Task: estimate the r²SCAN+rVV10 result for hexagonal boron nitride (biaxial ε∥ = -4.5%, (0001) plane).
Answer: strain normal to the (0001) plane -1.058 %

Task: estimate the PBEsol result for NiCoFeMn in No. 160 (biaxial ε∥ = +4.5%, (0001) plane).
Answer: strain normal to the (0001) plane -2.103 %

Q: What does HSE06 give for Al₂In₄P₅As in No. 156 (biaxial ε∥ = -0.8%, (0001) plane)?
A: The strain normal to the (0001) plane is 0.446 %.

Task: estimate the HSE06 result for CaBa₄Te₅ in No. 166 (biaxial ε∥ = +1.5%, (0001) plane).
Answer: strain normal to the (0001) plane -1.403 %

Task: estimate the HSE06 result for BaNiF₆ (barium hexafluoronickelate(IV)) in No. 166 (biaxial ε∥ = +1.5%, (0001) plane).
Answer: strain normal to the (0001) plane -0.777 %

Q: What does HSE06 give for Be₄Cd₂Se₃Te₃ in No. 156 (biaxial ε∥ = +0.8%, (0001) plane)?
A: The strain normal to the (0001) plane is -0.398 %.

Q: What does r²SCAN give for In5AsAlP7 in R3m (-3% biaxial strain in the (0001) plane)?
A: The strain normal to the (0001) plane is 1.776 %.

Task: estimate the r²SCAN result for Co₂Fe₂Mn₃ in No. 160 (biaxial ε∥ = +0.5%, (0001) plane).
Answer: strain normal to the (0001) plane -0.230 %

Q: What does r²SCAN+rVV10 give for PtSnTi₂S₈ in No. 156 (biaxial ε∥ = -2.4%, (0001) plane)?
A: The strain normal to the (0001) plane is 1.970 %.

Task: estimate the r²SCAN result for Ni3In2Bi in P6/mmm (+0.75% biaxial strain in the (0001) plane).
Answer: strain normal to the (0001) plane -0.534 %

Q: What does PBEsol give for Ba3NiO4 in R-3c (+0.5% biaxial strain in the (0001) plane)?
A: The strain normal to the (0001) plane is -0.453 %.

Q: What does HSE06 give for Mn₂Li₁₄O₉ in No. 147 (biaxial ε∥ = +3%, (0001) plane)?
A: The strain normal to the (0001) plane is -2.118 %.

Q: What does r²SCAN give for V₂CSb in No. 194 (biaxial ε∥ = +3%, (0001) plane)?
A: The strain normal to the (0001) plane is -2.341 %.

Task: estimate the r²SCAN result for Ru₄VSc₃ in No. 166 (biaxial ε∥ = +0.75%, (0001) plane).
Answer: strain normal to the (0001) plane -0.740 %

Task: estimate the r²SCAN result for Mo₆Ti₇ in No. 166 (biaxial ε∥ = -0.75%, (0001) plane).
Answer: strain normal to the (0001) plane 0.758 %

Task: estimate the r²SCAN result for Ir2AgCu3Al2 in R3m (-1% biaxial strain in the (0001) plane).
Answer: strain normal to the (0001) plane 0.654 %

Task: estimate the r²SCAN result for Zr₅Si₄ in No. 166 (biaxial ε∥ = +0.75%, (0001) plane).
Answer: strain normal to the (0001) plane -1.063 %

Q: What does HSE06 give for PtIrBaO₆ in No. 149 (biaxial ε∥ = -0.5%, (0001) plane)?
A: The strain normal to the (0001) plane is 0.558 %.

Task: estimate the r²SCAN result for Mn₄WNb in No. 164 (biaxial ε∥ = +3%, (0001) plane).
Answer: strain normal to the (0001) plane -2.492 %

Q: What does r²SCAN give for NiSbSn in R-3m (-1.5% biaxial strain in the (0001) plane)?
A: The strain normal to the (0001) plane is 2.900 %.

Q: What does r²SCAN give for CrTi₃HfC₅ in No. 160 (biaxial ε∥ = -1.5%, (0001) plane)?
A: The strain normal to the (0001) plane is 0.957 %.

Q: What does r²SCAN give for NaBiTi2O6 in R3 (-1.2% biaxial strain in the (0001) plane)?
A: The strain normal to the (0001) plane is 0.794 %.

Q: What does r²SCAN give for AuSrAs in No. 187 (biaxial ε∥ = -1.2%, (0001) plane)?
A: The strain normal to the (0001) plane is 0.709 %.

Q: What does r²SCAN+D3(BJ) give for Cr2S3Se in P3m1 (+1% biaxial strain in the (0001) plane)?
A: The strain normal to the (0001) plane is -0.769 %.